Relaxed structures from a DFT study of interstitial Na at the perfect basal screw dislocation in GaN (P63mc)

They can include metastable forms and reference structures, such as a clean host or a free molecule. Learned potentials proposed many of the starting structures, and made any amorphous part.

The defect in the dipole's cell (Ga288N288Na, charge +3), relaxed in r2SCAN:
577
Lattice="16.6421 -15.5336 1.5917 16.5744 15.5336 -1.592 0 0 12.7345" pbc="T T T"
N 23.264 7.511 -0.733
Ga 10.366 8.086 -0.622
N 12.206 7.453 -0.47
Ga 21.409 8.125 -0.523
N 21.433 10.06 -0.5
Ga 12.209 10.67 -0.486
N 21.437 4.874 -0.392
Ga 12.218 5.504 -0.409
N 17.74 7.454 -0.402
Ga 15.898 8.091 -0.394
N 15.902 10.04 -0.402
Ga 17.74 10.68 -0.398
N 15.904 4.862 -0.299
Ga 17.736 5.507 -0.306
N 17.736 12.628 -0.329
Ga 15.899 13.262 -0.306
N 12.197 2.266 -0.17
N 17.715 2.266 -0.092
Ga 15.883 2.914 -0.12
Ga 21.351 2.921 -0.103
Ga 24.476 3.289 -0.062
N 23.061 2.159 0.047
N 26.09 2.291 0.135
N 15.915 -0.32 0.16
Ga 12.232 0.321 0.194
Ga 17.742 0.317 0.151
N 3.867 2.272 0.2
Ga 29.781 2.917 0.15
N 17.758 -2.911 0.343
Ga 15.921 -2.27 0.313
N 21.392 -0.366 0.267
N 12.244 -2.903 0.392
N 10.422 -0.315 0.383
Ga 23.185 0.263 0.369
Ga 10.409 -2.259 0.533
Ga 21.431 -2.312 0.455
N 10.41 -5.467 0.635
Ga 7.603 2.905 0.552
N 7.616 4.853 0.61
Ga 26.131 5.589 0.567
Ga 23.306 -4.853 0.677
N 23.293 -2.883 0.666
N 24.285 4.944 0.826
N 27.009 -5.492 0.946
Ga 6.699 -4.836 0.927
Ga 24.212 8.103 0.861
N 6.69 -2.888 0.958
Ga 9.442 5.492 0.969
N 9.432 7.444 0.955
Ga 27.012 -2.27 1.053
N 20.504 7.454 1.087
Ga 13.136 8.088 1.128
N 13.138 10.037 1.108
Ga 20.503 10.683 1.113
N 28.842 -2.909 1.197
Ga 4.852 -2.269 1.169
N 27.004 -0.299 1.188
N 9.39 2.249 1.248
N 13.145 4.861 1.207
Ga 20.49 5.512 1.206
N 14.975 7.453 1.198
Ga 18.659 8.095 1.182
N 18.667 10.041 1.185
Ga 14.978 10.673 1.19
Ga 6.642 0.35 1.311
N 18.663 4.86 1.294
Ga 14.979 5.504 1.277
N 14.973 12.624 1.27
Ga 18.66 13.265 1.271
N 4.838 -0.32 1.383
N 32.537 -0.322 1.438
Ga 28.846 0.316 1.38
Ga 13.128 2.916 1.411
Ga 1.153 0.324 1.468
N 20.413 2.24 1.507
N 14.956 2.269 1.484
Ga 18.599 2.909 1.494
N 15.02 -13.268 1.698
Ga 18.688 -12.615 1.738
Ga 14.988 0.321 1.734
N 28.807 2.268 1.716
N 13.164 -0.317 1.801
N 18.653 -0.336 1.776
Ga 20.476 0.292 1.825
Ga 4.797 2.925 1.831
N 18.704 -10.666 1.9
Ga 15.037 -10.028 1.899
N 15.002 -2.908 1.919
Ga 18.67 -2.287 1.935
Na 24.365 2.029 1.943
Ga 27.012 2.949 1.864
N 13.196 -10.672 1.95
Ga 20.539 -10.024 1.994
N 15.014 -8.08 1.981
Ga 18.693 -7.45 2.007
Ga 13.182 -7.433 2.043
N 18.687 -5.503 2.008
Ga 15.01 -4.856 1.995
N 20.504 -2.942 2.037
Ga 13.166 -2.265 1.961
Ga 9.437 0.32 1.968
N 6.594 2.243 2.02
N 20.536 -8.076 2.098
N 13.17 -5.489 2.067
Ga 20.526 -4.887 2.086
N 27.004 4.872 2.122
N 9.491 -8.031 2.196
Ga 9.474 -4.841 2.246
N 9.46 -2.896 2.163
N 24.243 -0.283 2.166
Ga 6.665 5.487 2.193
Ga 24.236 -7.451 2.308
N 24.24 -5.491 2.287
Ga 24.229 -2.269 2.278
N 7.636 -5.487 2.496
Ga 26.077 -4.858 2.526
Ga 7.636 -2.251 2.541
Ga 23.28 5.432 2.534
N 23.282 7.394 2.459
N 26.063 -2.891 2.614
N 10.388 4.852 2.6
Ga 10.367 8.081 2.56
N 12.207 7.452 2.713
Ga 21.441 8.081 2.66
N 21.443 10.03 2.682
Ga 12.216 10.661 2.697
N 3.923 -2.903 2.762
Ga 29.78 -2.276 2.812
N 7.682 -0.309 2.756
Ga 26.097 0.24 2.848
Ga 10.375 2.912 2.836
N 21.44 4.833 2.787
Ga 12.219 5.503 2.775
N 17.739 7.453 2.78
Ga 15.898 8.091 2.789
N 15.902 10.039 2.78
Ga 17.741 10.677 2.785
N 15.9 4.862 2.884
Ga 17.732 5.507 2.878
N 17.737 12.626 2.854
Ga 15.901 13.26 2.876
N 2.08 -0.319 3.034
N 29.775 -0.321 2.959
Ga 3.904 0.336 3.022
Ga 31.614 0.315 3.043
N 12.197 2.265 3.014
N 17.686 2.263 3.103
Ga 15.864 2.914 3.068
Ga 21.251 2.907 3.083
N 17.768 -13.264 3.306
Ga 15.943 -12.622 3.305
N 15.904 -0.324 3.347
Ga 17.728 0.314 3.34
Ga 29.762 2.913 3.325
Ga 12.231 0.32 3.378
N 3.869 2.271 3.382
N 15.947 -10.673 3.478
Ga 17.783 -10.03 3.499
N 17.754 -2.916 3.534
Ga 15.917 -2.273 3.5
N 21.368 -0.413 3.471
N 22.896 2.042 3.477
N 25.991 2.248 3.457
N 21.468 -10.659 3.587
Ga 12.282 -10.018 3.568
N 12.248 -8.075 3.638
N 17.772 -8.083 3.592
Ga 15.936 -7.444 3.576
N 15.927 -5.496 3.588
Ga 17.766 -4.866 3.593
N 12.241 -2.907 3.576
Ga 21.41 -2.343 3.645
N 10.421 -0.318 3.566
Ga 21.465 -7.452 3.707
N 21.464 -5.498 3.7
Ga 12.248 -4.851 3.666
Ga 10.407 -2.263 3.716
Ga 23.187 0.14 3.73
Ga 7.604 2.904 3.736
Ga 10.418 -7.419 3.792
N 10.407 -5.48 3.826
N 7.616 4.852 3.794
Ga 26.07 5.509 3.768
N 23.305 -8.092 3.878
Ga 23.302 -4.866 3.862
N 23.283 -2.902 3.857
Ga 24.204 8.081 4.033
N 27.013 -5.497 4.126
Ga 6.699 -4.842 4.11
N 6.69 -2.893 4.142
N 24.238 4.834 4.14
N 9.433 7.443 4.139
Ga 9.443 5.491 4.153
Ga 27.026 -2.302 4.255
N 20.507 7.447 4.269
Ga 13.137 8.085 4.313
N 13.14 10.033 4.294
Ga 20.506 10.675 4.289
N 28.858 -2.922 4.38
Ga 4.853 -2.27 4.353
N 27.047 -0.345 4.411
N 9.39 2.248 4.432
Ga 24.253 2.922 4.418
N 13.144 4.86 4.391
Ga 20.495 5.508 4.388
N 14.977 7.452 4.382
Ga 18.662 8.092 4.362
N 18.668 10.038 4.367
Ga 14.981 10.67 4.374
Ga 6.643 0.349 4.494
N 18.661 4.864 4.476
Ga 14.979 5.505 4.463
N 14.981 12.62 4.454
Ga 18.661 13.263 4.453
N 4.839 -0.321 4.566
N 32.54 -0.322 4.616
Ga 1.156 0.322 4.649
Ga 28.87 0.306 4.574
Ga 13.124 2.916 4.598
N 20.368 2.248 4.707
N 14.95 2.269 4.677
Ga 18.57 2.917 4.686
N 15.008 -13.268 4.875
Ga 18.69 -12.616 4.919
Ga 14.983 0.32 4.921
N 28.83 2.256 4.903
N 13.161 -0.319 4.986
N 18.642 -0.337 4.965
Ga 20.458 0.303 5.004
Ga 4.798 2.924 5.014
Ga 27.031 2.918 5.029
N 13.189 -10.676 5.132
N 18.705 -10.667 5.083
Ga 15.03 -10.03 5.081
N 14.999 -2.909 5.105
Ga 13.163 -2.268 5.146
Ga 18.667 -2.286 5.124
Ga 20.54 -10.026 5.179
N 15.011 -8.082 5.166
Ga 13.179 -7.437 5.226
Ga 18.694 -7.449 5.192
N 18.688 -5.501 5.194
Ga 15.008 -4.858 5.179
N 20.505 -2.933 5.248
Ga 9.437 0.319 5.15
N 6.595 2.242 5.204
N 20.535 -8.078 5.284
N 13.169 -5.493 5.251
Ga 20.527 -4.881 5.282
N 9.459 -2.899 5.347
N 24.282 -0.367 5.331
N 27.012 4.853 5.31
N 9.471 -8.085 5.385
Ga 9.469 -4.846 5.429
Ga 6.666 5.487 5.378
Ga 24.236 -7.456 5.493
N 24.241 -5.499 5.473
Ga 24.246 -2.315 5.475
N 7.634 -5.503 5.674
Ga 26.083 -4.88 5.714
Ga 7.635 -2.252 5.724
Ga 23.256 5.51 5.74
N 23.272 7.444 5.656
Ga 10.369 8.077 5.747
N 26.076 -2.928 5.804
N 10.388 4.851 5.785
Ga 21.428 8.095 5.846
N 3.925 -2.908 5.942
N 7.682 -0.31 5.938
N 12.209 7.449 5.898
N 21.438 10.04 5.867
Ga 12.216 10.662 5.881
Ga 29.79 -2.283 5.996
Ga 26.061 0.293 5.988
Ga 10.373 2.912 6.021
N 21.436 4.86 5.977
Ga 12.219 5.502 5.96
N 17.741 7.455 5.964
Ga 15.899 8.09 5.973
N 15.904 10.038 5.965
Ga 17.743 10.676 5.967
N 17.74 12.625 6.038
N 29.799 -0.33 6.145
N 23.141 2.198 6.051
N 15.902 4.863 6.069
Ga 17.735 5.51 6.063
Ga 15.904 13.259 6.06
N 2.081 -0.321 6.217
Ga 3.904 0.336 6.205
Ga 31.629 0.315 6.226
N 12.195 2.265 6.201
Ga 21.35 2.911 6.211
N 17.686 2.266 6.3
Ga 15.863 2.916 6.259
N 17.769 -13.265 6.485
Ga 15.945 -12.621 6.48
N 15.904 -0.322 6.533
Ga 17.727 0.318 6.529
Ga 29.79 2.916 6.495
N 21.435 -0.335 6.637
Ga 12.23 0.32 6.563
N 3.87 2.271 6.565
N 26.011 2.26 6.604
N 15.948 -10.673 6.656
Ga 12.275 -10.02 6.747
Ga 17.784 -10.029 6.681
N 17.753 -2.911 6.723
Ga 15.916 -2.272 6.685
N 10.42 -0.317 6.75
N 21.469 -10.66 6.771
N 12.244 -8.076 6.821
N 17.773 -8.081 6.776
Ga 15.937 -7.442 6.758
N 15.929 -5.494 6.772
Ga 12.245 -4.855 6.847
Ga 17.767 -4.861 6.779
N 12.24 -2.909 6.76
Ga 21.446 -2.292 6.826
Ga 23.247 0.303 6.785
Ga 21.465 -7.453 6.892
N 21.467 -5.501 6.886
Ga 10.407 -2.262 6.898
Ga 7.603 2.904 6.92
Ga 26.081 5.526 6.942
Ga 10.409 -7.432 6.963
N 10.404 -5.488 7.005
Ga 23.303 -4.87 7.05
N 23.288 -2.913 7.046
N 7.616 4.852 6.979
N 23.305 -8.094 7.064
Ga 24.211 8.108 7.218
N 27.016 -5.505 7.316
Ga 6.699 -4.846 7.289
N 6.69 -2.895 7.323
Ga 24.272 2.94 7.313
N 24.243 4.869 7.323
Ga 9.443 5.49 7.338
N 9.434 7.441 7.325
Ga 27.03 -2.289 7.424
Ga 4.853 -2.272 7.534
N 20.505 7.456 7.457
Ga 13.137 8.086 7.497
Ga 18.659 8.095 7.548
N 13.14 10.035 7.479
Ga 20.504 10.682 7.474
N 28.859 -2.921 7.563
N 27.053 -0.329 7.551
N 9.389 2.249 7.617
N 13.145 4.861 7.576
Ga 14.979 5.505 7.647
Ga 20.492 5.513 7.569
N 14.977 7.453 7.566
N 18.667 10.041 7.552
Ga 14.981 10.671 7.558
N 14.979 12.621 7.638
Ga 18.66 13.265 7.638
N 4.838 -0.322 7.75
Ga 6.642 0.349 7.678
Ga 28.879 0.305 7.743
N 18.666 4.865 7.661
N 32.545 -0.324 7.803
Ga 1.159 0.323 7.833
N 20.452 2.271 7.847
Ga 13.125 2.917 7.785
N 14.952 2.27 7.864
Ga 18.625 2.916 7.854
N 15.029 -13.269 8.054
Ga 18.691 -12.616 8.1
N 18.673 -0.322 8.14
Ga 14.984 0.322 8.106
N 28.87 2.257 8.069
N 13.161 -0.318 8.17
Ga 20.494 0.328 8.178
Ga 4.796 2.925 8.198
Ga 27.088 2.934 8.152
N 13.198 -10.673 8.308
N 18.706 -10.666 8.265
Ga 15.036 -10.026 8.261
N 15.013 -8.079 8.348
N 14.999 -2.907 8.289
Ga 13.163 -2.267 8.328
Ga 18.68 -2.275 8.303
Ga 9.437 0.32 8.334
Ga 20.54 -10.026 8.362
Ga 13.18 -7.434 8.404
Ga 18.697 -7.443 8.374
N 13.17 -5.49 8.433
N 18.695 -5.493 8.377
Ga 15.009 -4.856 8.362
N 20.521 -2.907 8.418
N 6.593 2.242 8.388
N 20.536 -8.079 8.468
Ga 20.534 -4.863 8.46
N 9.461 -2.894 8.529
N 24.297 -0.319 8.466
N 27.029 4.866 8.478
N 9.472 -8.072 8.569
Ga 9.473 -4.84 8.608
Ga 24.248 -2.279 8.637
Ga 6.665 5.488 8.561
Ga 24.238 -7.455 8.678
N 24.245 -5.498 8.658
N 23.276 7.464 8.839
N 7.636 -5.484 8.86
Ga 26.083 -4.867 8.893
Ga 7.636 -2.251 8.905
Ga 23.251 5.54 8.898
Ga 10.368 8.083 8.93
N 26.076 -2.908 8.978
N 10.388 4.852 8.969
Ga 21.423 8.106 9.031
N 3.923 -2.903 9.126
N 7.683 -0.309 9.121
Ga 26.089 0.285 9.13
N 23.168 2.199 9.136
Ga 12.219 5.504 9.144
N 12.208 7.452 9.082
N 17.739 7.454 9.148
N 15.902 10.039 9.149
N 21.438 10.049 9.051
Ga 12.214 10.666 9.064
Ga 29.788 -2.282 9.179
Ga 10.374 2.912 9.206
N 21.447 4.879 9.165
Ga 17.735 5.508 9.244
Ga 15.898 8.091 9.157
Ga 17.739 10.679 9.152
N 17.736 12.628 9.222
Ga 15.899 13.261 9.246
N 29.794 -0.328 9.327
N 15.904 4.862 9.252
N 2.08 -0.32 9.404
Ga 3.903 0.337 9.389
Ga 31.627 0.315 9.409
N 12.196 2.266 9.385
Ga 15.884 2.915 9.436
Ga 21.389 2.932 9.39
N 17.717 2.27 9.468
N 17.776 -13.265 9.669
Ga 15.955 -12.62 9.663
N 15.915 -0.318 9.712
Ga 12.231 0.322 9.747
Ga 17.741 0.322 9.704
N 26.151 2.254 9.732
Ga 29.805 2.918 9.675
N 15.952 -10.671 9.838
N 21.452 -0.316 9.816
N 3.868 2.272 9.75
Ga 12.294 -10.012 9.923
Ga 17.787 -10.027 9.863
Ga 15.939 -7.44 9.94
N 12.241 -2.905 9.944
N 17.759 -2.907 9.899
Ga 15.921 -2.269 9.865
N 10.421 -0.314 9.933
Ga 23.265 0.33 9.93
N 21.469 -10.66 9.955
N 12.251 -8.07 10.003
N 17.775 -8.079 9.957
N 15.931 -5.492 9.954
Ga 17.77 -4.858 9.959
Ga 12.249 -4.849 10.03
Ga 21.454 -2.279 10.006
Ga 24.484 3.063 10.04
Ga 10.42 -7.415 10.138
Ga 21.467 -7.448 10.073
N 21.471 -5.495 10.062
Ga 10.409 -2.258 10.081
Ga 7.603 2.905 10.104
Ga 26.139 5.57 10.116
N 23.305 -8.092 10.247
N 10.408 -5.476 10.185
Ga 23.306 -4.858 10.227
N 23.296 -2.895 10.216
N 7.616 4.853 10.162
Ga 24.218 8.134 10.395
N 27.013 -5.496 10.499
Ga 6.698 -4.832 10.473
N 6.689 -2.885 10.507
N 24.284 4.893 10.491
Ga 9.442 5.493 10.521
N 9.432 7.445 10.508
Ga 27.025 -2.279 10.605
N 20.5 7.461 10.639
N 28.854 -2.915 10.747
Ga 4.851 -2.266 10.718
N 27.038 -0.318 10.733
N 14.976 7.453 10.75
Ga 13.136 8.089 10.681
Ga 18.654 8.098 10.731
N 13.137 10.039 10.663
N 18.665 10.044 10.735
Ga 14.978 10.673 10.742
Ga 20.5 10.69 10.657
N 9.388 2.249 10.8
N 13.146 4.861 10.759
N 18.665 4.864 10.843
Ga 14.981 5.505 10.829
Ga 20.485 5.517 10.753
N 14.973 12.624 10.823
Ga 18.658 13.267 10.821
N 4.838 -0.318 10.934
Ga 28.874 0.303 10.926
Ga 6.642 0.351 10.862
N 32.538 -0.322 10.991
Ga 1.154 0.324 11.019
N 14.96 2.27 11.039
N 20.482 2.276 11.032
Ga 13.131 2.917 10.965
Ga 18.642 2.915 11.034
N 15.039 -13.27 11.237
Ga 18.689 -12.615 11.287
N 18.674 -0.322 11.318
Ga 14.99 0.322 11.286
N 28.899 2.253 11.253
Ga 27.138 2.935 11.344
N 18.705 -10.666 11.45
Ga 15.042 -10.025 11.444
N 13.166 -0.316 11.352
Ga 20.493 0.327 11.355
Ga 4.796 2.925 11.382
N 13.204 -10.67 11.49
Ga 20.54 -10.024 11.545
N 15.016 -8.078 11.531
Ga 15.012 -4.854 11.544
N 15.002 -2.905 11.47
Ga 13.166 -2.264 11.511
Ga 18.682 -2.276 11.483
Ga 9.437 0.32 11.519
N 20.536 -8.076 11.649
Ga 13.185 -7.429 11.588
Ga 18.696 -7.445 11.558
N 13.172 -5.486 11.616
N 18.694 -5.495 11.558
Ga 20.533 -4.869 11.636
N 20.52 -2.918 11.586
N 24.269 -0.295 11.644
N 6.593 2.244 11.572
N 9.483 -8.045 11.75
N 9.462 -2.887 11.711
N 27.042 4.872 11.657
Ga 6.665 5.489 11.744
N 24.242 -5.489 11.84
Ga 9.478 -4.829 11.791
Ga 24.241 -2.269 11.812
Ga 24.236 -7.449 11.86
N 7.641 -5.466 12.041
Ga 26.08 -4.859 12.076
Ga 7.636 -2.249 12.091
Ga 23.207 5.616 12.081
N 26.067 -2.897 12.159
N 10.388 4.853 12.151
N 3.922 -2.897 12.31
N 7.682 -0.307 12.306
Ga 26.056 0.31 12.304
Ga 29.781 -2.278 12.366
Ga 10.375 2.913 12.388
N 29.778 -0.324 12.519
N 2.079 -0.318 12.587
Ga 3.903 0.337 12.574
Ga 31.615 0.316 12.598
N 17.77 -13.264 12.857
Ga 15.946 -12.622 12.855
N 15.947 -10.673 13.027
Ga 17.784 -10.03 13.048
N 21.468 -10.659 13.138
Ga 12.308 -10.008 13.109
N 17.773 -8.082 13.14
Ga 15.937 -7.441 13.125
N 15.93 -5.493 13.138
Ga 17.768 -4.862 13.141
N 12.256 -8.066 13.186
N 21.471 -5.495 13.244
Ga 12.253 -4.845 13.215
Ga 10.429 -7.4 13.327
Ga 21.467 -7.449 13.255
N 23.306 -8.091 13.429
